Formula; Symmetry; Case; Functional; Remark; Result
a shorted capacitor of polar (Pca21) Hf0.5Zr0.5O2 (001) on Ti-ended TiN(111) and under Al(111); -; 8 cation planes thick, ordered alloy, rock-salt TiN and fcc Al strained to fit the film, abrupt single-domain model, polarization counted from cubic fluorite, polarized away from the top interface, at the interface that the polarization points away from; r2SCAN+rVV10; "not checked against measurements; the top electrode is strained by up to 6.9%; an electrode reconstructed; the film became distorted at an interface"; "areal density of contacts from the film's Hf to the electrode's Al 11.4 per nm²; shortest length of contacts from the film's Hf to the electrode's Al 3.43 Å; mean length of contacts from the film's Hf to the electrode's Al 3.47 Å"
TMS-functionalized α-cristobalite SiO2(101) with 2.4 O-TMS and 2.4 OH per nm²; -; "C atom (in a molecule with no bond to the surface; bonded to H, 2 C and Hf; one of 5 alike) of intact adsorbed HfCp(NMe2)3, adsorbed at a surface density of 0.61 × 10¹⁴ per cm²"; HSE06 ΔSCF on r2SCAN+rVV10 geometries; "its lab check passed, but had no case like this; one of several forms of this termination"; core-level C 1s binding energy (from the vacuum level of the adsorbate-free surface, calibrated to one measured line) 289.30 eV
A-lanthanum(III) oxide; -; zinc dopant on a lanthanum site, charge +2, spin 3/2, about C3v symmetry, nucleus: La with 7 O at 2.34 to 2.76 Å, 2.75 Å from the atom with the most spin, mean of 3 alike; DD-PBE0 on HSE06 geometries; "a lower, rearranged state exists; the ground state is unsure"; net spin on the atom (in its Voronoi cell) -0.010 electrons
a-InGaO (In:Ga = 1:2); -; Ga atom (bonded to 4 O at 1.82 to 1.91 Å), melt-quench model no. 7, without defects; LAK on r2SCAN geometries; "such values missed their lab check; a learned potential made the glass"; quadrupole coupling C_Q of ⁷¹Ga -23.2 MHz
N/Cu(111) at a coverage of 18.2 atoms/nm²; -; recoil ejection of N from the surface, 0.66 nm² slab at 0 K, outermost N launched along the outward normal, 4 bonds to substrate Cu; r²SCAN; this method missed its lab check on differences between elements' cohesive energies; frozen-atom removal energy (to take neutral N far away with every atom frozen) 5.59 eV
perovskite SrHfO3 with 1 Hf replaced by Ge in a supercell of 8 formula units; -; P-1, stress-free, axes apc ≤ bpc ≤ cpc; GGA-PBEsol; "the same calculation in r2SCAN+rVV10 missed its lab check; functionals give different space groups"; "soft-mode frequency along a 203 cm-1; soft-mode frequency along b 194 cm-1; soft-mode frequency along c 201 cm-1; soft-mode share of the ionic permittivity along a 0.13; soft-mode share of the ionic permittivity along b 0.13; soft-mode share of the ionic permittivity along c 0.12"
SiH2Cl2(ads) → SiHCl2(ads) + H(ads) on Me-amd-precovered (1.9 nm⁻²) Ni/Si-terminated NiSi(111); -; 1.54 nm² cell, Me-amd: N,N'-dimethylacetamidinate; r2SCAN+rVV10//rev-vdW-DF2; "the same calculation in rev-vdW-DF2 missed its lab check on clean surfaces' barriers; an adsorbed state may be short-lived; the barrier may be too high, as the path starts above the reactants' lowest state; the layer rearranges into a higher form than its reference, and a lower one may exist; the search may have missed a lower arrangement of the layer; the saddle is mainly another motion than the bond's breaking"; activation barrier from the adsorbed reactant 0.47 eV
SnSSe(S-Sn-Se)/HfSe2, halfway between AbC AcB and AbC BaC, SnSSe on top and its atoms listed from the bottom; -; anion positions in capital letters, lowest plane first, strained to remove the lattice mismatch; r2SCAN+rVV10; not checked against measurements; "energy relative to AbC AcB stacking 19.02 meV per unit cell; interlayer spacing between the facing atomic planes 3.216 Å; electrostatic potential step (vacuum above minus below) 274.9 mV"
a-GaZnO (Ga:Zn = 2:1); -; "Ga atom (bonded to 4 O; 3.32 Å from the defect) at an O vacancy holding two H (charge 0; as two H on metals; the missing O was bonded to 2 Ga and 1 Zn; nearest metals Ga at 2.0 Å, Zn at 2.0 Å, Ga at 2.3 Å, Ga at 3.2 Å and Ga at 3.2 Å)"; LAK on r2SCAN geometries; "such values missed their lab check; a learned potential made the glass"; quadrupole coupling C_Q of ⁷¹Ga -16.1 MHz
aqueous cleavage of the Hf-O bond of Hf(OH)3-OTi(OH)3 (a cluster model of doped or mixed HfO2) by F⁻; -; plus 3 explicit H2O, etchant conc. 1 M, route beginning with attachment of the incoming group to the metal; ωB97M-V/C-PCM//B3LYP-D4; "this method missed its lab check; the change with temperature is unreliable; the metal has fewer neighbors than in many solids, so may react far more easily than its film; the metal may hold too few waters; ωB97M-V's barriers on metals are below measured ones; forms with a further bridge, which can be much lower, were left out"; log10 of the Eyring rate per bond in s⁻¹ (80 °C, 1 mol/L of etchant) 3.0
solid Ti(C12H23P)2Cl4 (C12H23P has SMILES C1CCC(PC2CCCCC2)CC1); -; molecular crystal, space group P21/c, 2 formula units per primitive cell; r2SCAN-D4//rev-vdW-DF2; the same calculation in rev-vdW-DF2 missed its lab check on differences between like compounds; sublimation enthalpy at 298 K 176.1 kJ/mol
amorphous In-Zn oxide (In:Zn = 1:1); -; "O atom (neighbours Zn at 2.04 Å (which has 4 O), In at 2.07 Å (4 O), In at 2.19 Å (5 O); 2.4 Å from the defect) at an O vacancy holding one H (charge 0; as H on metal; the missing O was bonded to 3 In; nearest metals In at 2.0 Å, In at 2.3 Å, Zn at 2.8 Å, In at 2.8 Å and Zn at 3.2 Å)"; r²SCAN; "not checked against measurements; a learned potential made the glass; it may ionize in a larger cell; this form is never the stable one in HSE06"; "isotropic ¹⁷O hyperfine coupling -69.0 MHz; principal ¹⁷O hyperfine value (smallest in size) -49.0 MHz; principal ¹⁷O hyperfine value (middle in size) -50.0 MHz; principal ¹⁷O hyperfine value (largest in size) -108 MHz"
AlTa2C; P6_3/mmc; cadmium dopant on a carbon site; r²SCAN; not checked against measurements; solution energy (against bulk Cd and diamond) 9.60 eV
the reaction SiHCl3* → SiCl3* + H* on Si-terminated PtSi(011) (axes b < a < c) precovered with 3.8 CH3 per nm²; -; 1.58 nm² cell; harmonic transition-state theory on RPBE//rev-vdW-DF2; may be too fast, as any rise to the separated fragments isn't counted; log10 of the reaction probability per collision from the gas (300 °C, if the layer doesn't block it) -8.3
SiO2 glass with six Si atoms per OH group (represented by Si36O75H6); -; reaction Si-O + HBr → Si-Br + H-O of one molecule with one Si-O bond, for one representative 1.61 Å Si–O bond, attacked Si coordinated by 4 O, leaving O by 2 Si, Si–O–Si angle 170°; r2SCAN+rVV10; the glass is a bond-switching model; "calculated gap of the cell at Γ (before the molecule comes) 6.21 eV; calculated gap of the cell at Γ (with the molecule beside it, before it reacts) 5.55 eV"
reaction AlH3(N(CH3)3)* → AlH2(N(CH3)3)* + H* on Al/Ni-terminated NiAl(110) precovered with 3.0 (EtCp) per nm²; -; simulation cell of 1.64 nm² in the surface plane; RPBE//rev-vdW-DF2; -; activation barrier from the adsorbed reactant 0.01 eV
ZrO2(-111) (monoclinic, fluorinated surface, 18.0 F/nm²); -; "reaction Zr* + 4 F* + 4 H2(g) → Zr vacancy + ZrH4(g) + 4 HF(g) at a top Zr atom (originally bonded to 6 F; already out on the surface, 6.4 Å from its lattice site), surface: rebuilt, cell area: 1.33 nm²"; HSE06-D3(BJ)//r2SCAN+rVV10; "r2SCAN+rVV10 missed its lab check on which materials etch; the surface has many rebuilt forms, and lower ones may exist; the surface is metastable, as it has a lower form"; overall reaction energy per atom removed 11.40 eV
4H-silicon carbide; P6_3mc; boron dopant on a carbon site neighboring a magnesium dopant on a silicon site, on the hexagonal C and hexagonal Si sites, magnetic moment 0 μB in the +3 charge state and 1 μB in the +2 state, metastable configuration at charge +2; HSE; "it has rearranged away from the named sites; the same atoms are lower as another defect; one charge is never the lowest (negative U); such values missed their lab check"; "emission width at 0 K (electron capture at charge +3) 0.38 eV; emission width at 0 K (hole capture at charge +2) 0.40 eV"
Rh(s) growth from the gas-phase reactants Rh(CH2CHCH2)(CO)2 + 8 H2O with 5 CO2 and 21/2 H2 as gaseous by-products; -; -; ωB97M(2) with measured sublimation enthalpies; the same calculation in ωB97M-V missed its lab check; reaction enthalpy at 298 K 1.86 eV
second transition state in the aqueous cleavage of the Ge-Ge bond of GeH2(OH)-GeH3 (a cluster model of germanium) by water (helped by NH3); -; "3 further explicit waters, etchant at 1 mol/L, associative path; at this point: Ge-Ge breaks"; B3LYP-D4/C-PCM; -; "Ge-Ge distance (bond to the leaving group) 3.208 Å; magnitude of the imaginary frequency 60 cm-1"
the reaction Al(Me-amd)(CH3)2* → Al(CH3)2* + Me-amd* on Co(0001); -; Me-amd: N,N'-dimethylacetamidinate; rev-vdW-DF2; "this method missed its lab check; the top lies below the separated reactants or products"; "activation barrier from the adsorbed reactant 0.29 eV; energy of the transition state relative to the gas-phase reactant -1.38 eV"
reactant-side complex (gas-phase silylation, MoI4 + Si2H6 → Mo(SiH3)I3 + SiH3I); -; triplet electronic state; ωB97X-D3(BJ); -; "Si-I distance (bond that the reaction forms) 3.90 Å; Si-I Mayer bond order (bond that the reaction forms) 0.02"
the reaction Ti(NH2)Cp2* + H* → Ti(NH2)(Cp)* + CpH* on N/Ti-terminated TiN(100); -; -; rev-vdW-DF2; "this method missed its lab check; the saddle is only one stage's, and another may be higher; the barrier may be far too high, as the path may not begin at the reactant's lowest pose; DFT didn't follow the whole path"; activation barrier from the separately adsorbed reactants 0.99 eV
Bi diffusion within the Σ5 symmetric tilt grain boundary with (210) boundary plane and [001] tilt axis in fcc Ir; -; -; r²SCAN; this method missed its lab check; segregation energy from its most stable site in bulk Ir (negative if bound) -2.40 eV
Si-O bond breaking by aqueous NH4⁺ HF2⁻ etchant in the Si(OSiH3)(CH3)2-OSiH3 cluster model of low-k carbon-doped oxide; -; 3 extra explicit H2O, [preassociated etchant] = 1 M, associative mechanism; LC-ωPBE-D3(BJ)/SMD//B3LYP-D4; this method missed its lab check; "Gibbs energy barrier at 25 °C (largest rise from the reactants or any minimum reached first) 82.9 kJ/mol; log10 of the Eyring rate per bond in s⁻¹ (25 °C, 1 mol/L of preassociated etchant) -1.7"
reaction WBr5(g) + 5/2 H2(g) → W(s) + 5 HBr(g); -; -; r2SCAN+rVV10//rev-vdW-DF2; this method missed its lab check, putting depositions too far uphill; "electronic reaction energy 0.99 eV; reaction free energy with each gas at 1 bar (200 °C) -0.12 eV; reaction free energy with each gas at 1 bar (300 °C) -0.34 eV; reaction free energy with each gas at 1 bar (400 °C) -0.55 eV"
a-InZnO (In:Zn = 1:3); -; "O atom (neighbours Zn at 1.97 Å (which has 4 O), Zn at 2.11 Å (4 O), In at 2.18 Å (5 O), In at 2.26 Å (6 O); 2.54 Å from the defect) at interstitial H (charge -1; as H on metal; nearest metals Zn at 1.6 Å, In at 1.9 Å, Zn at 2.4 Å, Zn at 3.1 Å and Zn at 3.4 Å)"; r²SCAN; "not checked against measurements; a learned potential made the glass; usually not the lowest form at this charge; without the cell's charged background, about 0.2 eV higher per unit of positive charge; with the core hole its sign may differ"; "initial-state O 1s binding-energy shift (relative to its element's mean in the defect-free film) -0.63 eV; initial-state O 1s binding-energy shift (relative to the same atom without the defect) -0.39 eV"
SiHCl3 adsorbed on Si-terminated TaSi2(10-12) precovered with 7.9 CH3 per nm²; -; 1.53 nm² cell; optB88-vdW//rev-vdW-DF2; "the same calculation in rev-vdW-DF2 missed its lab check on clean surfaces; the surface itself rearranges; an adsorbed state may be short-lived; the layer has a lower arrangement that the search missed"; change in adsorption energy from the clean surface (positive if weaker) 0.02 eV
cubic gallium(III) arsenide; -; boron dopant on a gallium site neighboring a tellurium dopant on an arsenic site, charge +1, C3v symmetry, local vibrational mode: the highest of 2, 2-fold degenerate; r²SCAN; -; "share of the mode's kinetic energy (on the defect's B) 0.93; share of the mode's kinetic energy (on an As 2.15 Å from the defect's B, the highest in share of 3 such) 0.02; share of the mode's kinetic energy (on an As 2.15 Å from the defect's B, the 2nd highest in share of 3 such) 0.02; share of the mode's kinetic energy (on an As 2.15 Å from the defect's B, the 3rd highest in share of 3 such) 0.02"
amorphous In-Ga-Zn-O (In:Ga:Zn = 1:4:1); -; "Ga atom (neighbours O at 1.80, 1.83, 1.89 and 1.91 Å; nearest metal Ga at 3.01 Å), melt-quench model no. 6, without defects"; LAK ΔSCF on r2SCAN geometries; "not checked against measurements; a learned potential made the glass"; core-level Ga 2p binding-energy shift (relative to its element's mean in the defect-free film) 0.22 eV
Al(CH3) on Al-terminated Ni2Al3(10-11); -; -; optB88-vdW//rev-vdW-DF2; the same calculation in rev-vdW-DF2 missed its lab check; formation energy (against Al(s), CH4(g) and H2(g)) -0.17 eV
reaction between adsorbed Al(N(CH3)2)3 and adsorbed Ti(CH3)Cl3 yielding Al(N(CH3)2)3Cl and Ti(CH3)Cl2 adsorbates on aluminum-terminated Al3Ti(110); -; -; harmonic transition-state theory on optB88-vdW//rev-vdW-DF2; the same calculation in rev-vdW-DF2 missed its lab check on barriers; "log10 of the forward rate constant in s⁻¹ (200 °C, per site at unit coverages) 0.3; log10 of the forward rate constant in s⁻¹ (300 °C, per site at unit coverages) 2.6; log10 of the forward rate constant in s⁻¹ (400 °C, per site at unit coverages) 4.3; log10 of the backward rate constant in s⁻¹ (300 °C, per site at unit coverages) 7.3"